Simulation summary

Calculations on Ga5O7(OH) (P63mc) with DFT (r2SCAN) (remark: without LO-TO splitting) yield a highest-frequency Γ mode without LO–TO splitting of 3564 cm⁻¹. Calculations on orthorhombic Mg2GaO2(BO3) (Pbam, no. 55) with DFT (r2SCAN) (remark: without LO-TO splitting) yield a highest-frequency Γ mode without LO–TO splitting of 1376 cm⁻¹. With r2SCAN+rVV10, we obtain for SrLaAuTe2S (Cmcm) (remark: has imaginary modes; without LO-TO splitting) a highest-frequency Γ mode without LO–TO splitting of 240 cm⁻¹. With DFT (r2SCAN), we obtain for sternbergite (AgFe2S3) (Cmce) (remark: without LO-TO splitting) a highest-frequency Γ mode without LO–TO splitting of 376 cm⁻¹. Calculations on michenerite (BiPdTe) with r2SCAN+rVV10 (remark: without LO-TO splitting) yield a highest-frequency Γ mode without LO–TO splitting of 162 cm⁻¹. Calculations on rhombohedral Sr2AgRuO6 (R3, no. 146) with DFT (r2SCAN) (remark: without LO-TO splitting) yield a highest-frequency Γ mode without LO–TO splitting of 598 cm⁻¹. With DFT (r2SCAN), we obtain for monoclinic InIrSe3 (C2/m, no. 12) (remark: without LO-TO splitting) a highest-frequency Γ mode without LO–TO splitting of 250 cm⁻¹. With r2SCAN+rVV10, we obtain for BaCaTe2 (R-3m) (remark: without LO-TO splitting) a highest-frequency Γ mode without LO–TO splitting of 187 cm⁻¹. With DFT (r2SCAN), we obtain for monoclinic CaScAlSiO6 (C2, no. 5) (remark: without LO-TO splitting) a highest-frequency Γ mode without LO–TO splitting of 972 cm⁻¹. With DFT (r2SCAN), we obtain for tetragonal BaNd2MnS5 (I4/mcm, no. 140) (remark: without LO-TO splitting) a highest-frequency Γ mode without LO–TO splitting of 388 cm⁻¹. Calculations on 2H-WTe2 with r2SCAN+rVV10 (remark: without LO-TO splitting) yield a highest-frequency Γ mode without LO–TO splitting of 247 cm⁻¹. With r2SCAN+rVV10, we obtain for rhombohedral Sb4Se3 (R-3m, no. 166) (remark: without LO-TO splitting) a highest-frequency Γ mode without LO–TO splitting of 199 cm⁻¹.